Calculations on molybdenum thermal ALD on the Mo(110) surface by alternating MoBr₄ and B₂H₆ pulses (doses: 10 Pa for 2 s then 100 Pa for 10 s, with 5 s purges) with a mean-field microkinetic model on optB88-vdW//rev-vdW-DF2 (worse than guessing on published processes) (remark: this model missed its lab check; self-limited growth, with solid MoB2 favoured) yield a net Mo GPC at 200 °C of 0.50 atoms/nm².